First-principles data

When a freestanding (-111)-oriented monoclinic HfO2 (P21/c) thin film with a thickness of 6 cation layers (bare, doped with 1 Ti for Hf per 44 Å² cell, dopants in the middle layers) is calculated with one-shot HSE06 on r2SCAN+rVV10 orbitals and geometries (remark: not checked against measurements), the solution energy with chemical potentials set by rutile TiO2 and m-HfO2 is 0.372 eV per Ti. When an unsupported 6-cation-layer (100) slab cleaved from ferroelectric o-ZrO2 (Pca21) (polar axis c, 1×2 cell, bare, doped with 1 Ti for Zr per 51 Å² cell, dopants in the second cation layer) is calculated with PBEsol on r2SCAN+rVV10 geometries (remark: not checked against measurements; the doped film is only metastable), the solution energy with chemical potentials set by rutile TiO2 and m-ZrO2 is 0.050 eV per Ti and the vacuum-level offset of the doped film minus that of the undoped film (dopant-side face relative to the opposite face) is -0.02 eV. We ran one-shot HSE06 on r2SCAN+rVV10 orbitals and geometries on an unsupported 6-cation-layer (001) slab cleaved from ferroelectric o-Hf0.5Zr0.5O2 (Pca21) (polar axis c, Hf and Zr in alternate planes, 1×2 cell, with 2 × (OH⁻ added on the positive face and H⁺ added on the negative face), doped with 1 Ti for Hf per 53 Å² cell, dopants in the middle layers) (remark: not checked against measurements) and found that its solution energy with chemical potentials set by rutile TiO2 and m-HfO2 is 0.284 eV per Ti.